Pca2₁ ZrO₂, (001) growth plane, +1% biaxial strain
functional: r2SCAN+rVV10
effective CN of Zr: 6.7
mean bond distance of Zr to its bonded neighbours: 2.153 Å
effective CN of O: 3.4
mean bond distance of O to its bonded neighbours: 2.152 Å